First-principles data

Y2PdSe in Cmcm by r²SCAN -> incompressibility 85 GPa
KGaSe2 in I-4m2 by r²SCAN+rVV10 -> incompressibility 39 GPa
sarcopside iron(II) orthophosphate in P21/c by r²SCAN+U -> incompressibility 98 GPa
Fe8TiO14 in R3 by r²SCAN+U -> incompressibility 203 GPa
TmPt9Sb2 in P-3m1 by r²SCAN -> incompressibility 205 GPa
AgBS2 in I-42d by r²SCAN+rVV10 -> incompressibility 102 GPa
Sr5NiPd2Zn2 in Cmcm by r²SCAN -> incompressibility 31 GPa
NaZr3Nb6N6S6 in P-31m by PBEsol -> incompressibility 77 GPa